DFT results

Co(0001), with a full layer of H in fcc hollows, reaction SiMe3(NMe2) → C5H14NSi* + H* (by C-H scission; SiMe3(NMe2) = (dimethylamino)trimethylsilane), 0.84 nm² cell, gas at 10 Pa by transition-state theory on rev-vdW-DF2//r2SCAN+rVV10 (remark: this method missed its lab check on sticking probabilities; another reaction may be faster; assumes that the H is carried off; its electronic state is in doubt) -> log10 of the net rate per site in s⁻¹, ignoring competing reactions (150 °C) -15.4, log10 of the net rate per site in s⁻¹, ignoring competing reactions (250 °C) -12.4, log10 of the net rate per site in s⁻¹, ignoring competing reactions (350 °C) -10.4, log10 of the net rate per site in s⁻¹, ignoring competing reactions (450 °C) -8.9
bare NiSi(010), in the setting Pnma, whose b is the shortest axis, C atom (in C5H5; bonded to H and 2 C, and to Ni of the surface; one of 4 alike) of reacted MgCp2 (split into C5H5Mg (on Ni) and C5H5 (on Ni and Si)), coverage 0.89 per nm² by RPBE ΔSCF on r2SCAN+rVV10 geometries (remark: its lab check passed, but had no case like this; the thin slab distorts; the surface is metastable, as it has a lower form; other products may be lower) -> core-level C 1s binding energy (from the Fermi level, calibrated to one measured line) 284.39 eV
methylated a-SiO2 (SiOCH model) with 2.8 Si-CH3 and 1.4 OH per nm², reaction O-H* + SiPh(OMe)3 → O-SiPh(OMe)2* + MeOH (SiPh(OMe)3 = trimethoxy(phenyl)silane), slab cell with a surface area of 1.45 nm² by HSE06-D3(BJ)//r2SCAN+rVV10 (remark: not checked against measurements; one patch of a glass that a learned potential made; the slab may have a lower form) -> reaction energy (from the separated reactants to the adsorbed products) -1.15 eV, reaction energy (from the separated reactants to the separated products) -0.73 eV, reaction energy (from the separated reactants to the separated products, with the surface annealed) -0.93 eV, desorption energy of the gaseous product 0.43 eV
CHOH* fragmentation step giving CH* + OH* on an Mo(111) slab by RPBE//rev-vdW-DF2 -> activation barrier from the adsorbed reactant 0.25 eV
a-Al2O3 (7.2 OH/nm²), MoCl5 adsorbed on a full inhibitor layer of ethanol (bound by EtOH + OH* → C2H5O* + H2O; 5.4 per nm²), slab cell with a surface area of 1.11 nm² by HSE06-D3(BJ)//r2SCAN+rVV10 (remark: not checked against measurements; one patch of a glass that a learned potential made; the slab has a lower form) -> molecular adsorption energy (negative if bound) -0.99 eV
gaseous Ir(OH), name: hydroxoiridium by ωB97M-V//ωB97X-D3(BJ) (remark: a ground state's spin is unsure) -> Ir 6s share of the extra electron's orbital in the relaxed anion 42 %, Ir 5d share of the extra electron's orbital in the relaxed anion 21 %, O 2p share of the extra electron's orbital in the relaxed anion 16 %, share of the extra electron's orbital in the relaxed anion that lies outside the free atoms' occupied shells 19 %, root-mean-square radius of the extra electron's orbital in the relaxed anion 2.0 Å
Rh (space group Fm-3m), unsupported 0.76-nm-thick nanosheet with (100) faces, made, slab of 4 atomic layers, ordered N adlayer (6.9 atoms/nm²) on the top surface, 300 K, transport along [001] by PBEsol on rescaled r2SCAN geometries (remark: not checked against measurements; for the clean film: functionals differ widely on its moments) -> ratio to the clean film's ballistic conductance (along the same crystal direction) 0.563
YNi4B (space group P6/mmm) by HSE06 (remark: not checked against measurements; this method has a lower state, which isn't used) -> Fermi surface area summed over both spins 17.6 Å⁻², mean Fermi velocity 6.12 ×10⁵ m/s, density of states at the Fermi level 0.231 states/(eV atom)